compound  case  method  E_strained − E_unstrained [meV per atom]  average in-plane stress (tensile positive) [GPa]
high quartz (SiO2)  biaxial ε∥ = +2.4%, (10-10) plane  DFT (PBEsol)  9.779  4.773